Calculated properties

PET-MAD-S 1.6 (machine-learned potential) gives IrAgBa₂S₄ (C2/m, no. 12) (superlattice period 1 + 1) a cell volume per atom of 25.8 Å³/atom. rVV10 gives NbTaS₄ (P3̄m1, no. 164) (superlattice period 4 + 4) a cell volume per atom of 19.8 Å³/atom.